[hybrid DFT (HSE06)] HgMnS2 (space group R-3m, no. 166): calculated Eg^dir = 0.76 eV, calculated Eg^SOC = 0.14 eV
[DFT (r2SCAN)] Hf4Ru5In (space group P4/mmm, no. 123): ħω_p = 3.93 eV, square root of the mean-square Fermi velocity = 7.10 ×10⁵ m/s, resistivity–mean free path product (ρλ) = 23.8 ×10⁻¹⁶ Ω m², lowest Drude plasma frequency = 3.12 eV, maximum plasma frequency = 4.28 eV, resistivity–mean free path product along the best axis = 20.6 ×10⁻¹⁶ Ω m²